Crystal; System; Functional; Average interatomic distance in the bonds that stretch [angstrom]
Si(100)-(2×1), with one H on each dimer atom; band of the Si-H stretch of SiH bonded to three Si (3 modes per cell) at the reacting site before the step Si-H* + CoCp2 → Si-C5H5* + CoH(C5H5), 1.2 nm² cell; DFT-PBEsol; 1.506